Simulation summary

We ran ωB97X-D3(BJ) on gaseous La(SiH3)Cl2⁺ (doublet, cation of: dichloro(silyl)lanthanum) and found that its zero-point energy is 0.679 eV and its highest harmonic wavenumber is 2299 cm-1.

When one Y adatom on free-standing monolayer 1H-MoS2 with a 21.8° pentagon-heptagon tilt boundary containing S-S bonds is calculated with HSE06+rVV10 on r2SCAN+rVV10 geometries (remark: the same calculation in r2SCAN+rVV10 missed its lab check), the binding energy (at its deepest site, against the free atom, positive if bound) is 6.34 eV, the energy relative to the free atom (at the transition state for passing through) is -5.23 eV, the energy relative to an adatom on the pristine sheet (at its deepest site) is -3.75 eV and the energy relative to an adatom on the pristine sheet (at the transition state for passing through) is -2.64 eV.

When a Zn atom (bonded to 4 O; 3.64 Å from the defect) at interstitial H (charge -1; as a hydroxyl; nearest metals In at 2.5 Å, Ga at 2.6 Å, Ga at 2.7 Å, In at 2.8 Å and Ga at 2.9 Å) in InGaZnO4 (amorphous) is calculated with r2SCAN (remark: not checked against measurements; a learned potential made the glass; metals trap two of the electrons, and in HSE06 such forms are almost never as stable as charge +1; without the cell's charged background, about 0.2 eV higher per unit of positive charge; with the core hole its sign may differ), the initial-state Zn 1s binding-energy shift (relative to its element's mean in the defect-free film) is -0.27 eV and the initial-state Zn 1s binding-energy shift (relative to the same atom without the defect) is -0.06 eV.

We ran r2SCAN-D4/SMD//B3LYP-D4 on Si-O acid hydrolysis of Si(OH)3-OH by H3O⁺(aq) (3 further explicit waters, etchant at 1 mol/L, associative path) (remark: this method missed its lab check; probably too high, as the hydronium must stay beside the bond) and found that its Gibbs energy of the reactant complex relative to the separated reactants (25 °C) is 24.5 kJ/mol, its Gibbs energy of the first transition state relative to the separated reactants (Si-O forms and H transfer, 25 °C) is 60.6 kJ/mol, its Gibbs energy of the intermediate relative to the separated reactants (adduct, 25 °C) is 64.9 kJ/mol, its Gibbs energy of the second transition state relative to the separated reactants (Si-O breaks and H transfer, 25 °C) is 59.9 kJ/mol and its Gibbs energy of the product complex relative to the separated reactants (25 °C) is 23.5 kJ/mol.

We ran a collision-limit estimate on CCSD(T)//PBE0-D3(BJ) on the gas-phase reaction BiHCl2 → BiCl2 + H (remark: not checked against measurements) and found that its log10 of an upper bound on the high-pressure rate constant in s⁻¹ (200 °C) is -8.4, its log10 of an upper bound on the high-pressure rate constant in s⁻¹ (300 °C) is -4.1 and its log10 of an upper bound on the high-pressure rate constant in s⁻¹ (400 °C) is -1.1.

When PH3 adsorbed on Si(100)-(2×1), with one OH and one H on each dimer, and every OH on the same side of the row (coverage 0.85 per nm², intact) is calculated with r2SCAN+rVV10, the net Bader charge on the adsorbate is 0.05 e and the vacuum level shift on adsorption is -0.09 eV.

We ran CCSD(T)//ωB97X-D3(BJ) on H⁻ production by DEA to gas-phase SnH2(OH)2 with SnH(OH)2 as the neutral fragment (remark: not checked against measurements) and found that its thermochemical threshold energy at 0 K is 2.41 eV.

We ran detailed balance with unit sticking on optB88-vdW//rev-vdW-DF2 on SiF3N(CH3)2 surface species on a CoSi2(111) slab with silicon termination (remark: the same calculation in rev-vdW-DF2 missed its lab check on binding energies) and found that its log10 of the desorption rate constant in s⁻¹ (200 °C) is 11.4, its log10 of the desorption rate constant in s⁻¹ (300 °C) is 12.3 and its log10 of the desorption rate constant in s⁻¹ (400 °C) is 13.0.

We ran ωB97M-V/SMD//B3LYP-D4 on hydrolysis of the Si–N bond in the SiCN cluster model Si(OH)3-N(CH3)2 by H2O in aqueous solution (3 further explicit waters, in pure water, associative path) (remark: this method missed its lab check; ωB97M-V's Si-N barriers are far below those from measured etch rates) and found that its Gibbs energy barrier at 25 °C (largest rise from the reactants or any minimum reached first) is 49.0 kJ/mol and its log10 of the Eyring rate per bond in s⁻¹ (25 °C, in pure water) is 4.2.

When the reaction AlH3(N(CH3)3)* → AlH2(N(CH3)3)* + H* on Al-terminated θ-CuAl2(001) precovered with 2.2 dmap per nm² (1.83 nm² cell, dmap: 1-dimethylamino-2-propoxide) is calculated with harmonic transition-state theory on optB88-vdW//rev-vdW-DF2 (remark: the same calculation in rev-vdW-DF2 missed its lab check on clean surfaces' barriers; the surface itself rearranges; the saddle has no imaginary mode on a rigid slab; may be too fast, as any rise to the separated fragments isn't counted), the log10 of the forward rate constant in s⁻¹ (200 °C) is 7.3, the log10 of the forward rate constant in s⁻¹ (300 °C) is 8.3 and the log10 of the forward rate constant in s⁻¹ (400 °C) is 9.0.

We ran PBEsol ΔSCF on r2SCAN+rVV10 geometries on a C atom (bonded to 3 H and C; one of 4 alike) of gaseous tetrakis(ethylmethylamido)titanium (Ti(NEtMe)4) (isolated molecule) and found that its core-level C 1s binding energy (from the vacuum level, calibrated to one measured line) is 290.00 eV and its core-level C 1s binding-energy shift (relative to C bonded to 4 H in gaseous CH4) is -0.84 eV.

We ran HISS on near-interfacial V_O defect with one F atom added, a-SiO2 on a-InGaZnO4 (2.2 Å into the amorphous InGaZnO4 from interface 2) (remark: one site in one model; the defect moves or rebonds away from this site; an unsure charge correction; a lower structure may be missing; not checked against measurements) and found that its passivation reaction energy (negative if exothermic) exchanging atoms with F2 molecules (Fermi level at mid-gap of amorphous InGaZnO4) is -2.80 eV and its passivation reaction energy (negative if exothermic) from HF, releasing 1/2 H2 (Fermi level at mid-gap of amorphous InGaZnO4) is 0.24 eV.